Crystal & Space group & System & Method & Remark & Isotropic component of the aluminum-27 hyperfine interaction [MHz] & ²⁷Al anisotropic hyperfine constant b (A∥ = a + 2b) [MHz] \\
\hline
wurtzite AlN & P63mc & Ga on Al's site next to a vacancy of Al, charge 0, spin 3/2, about Cs symmetry, nucleus: Al with 4 N at 1.86 to 1.89 Å, 1.86 Å from the atom with the most spin, mean of 2 alike, the lower in isotropic coupling's size of 2 such & HSE06 & the isotropic part lacks core polarization & -8.01 & 0.39 \\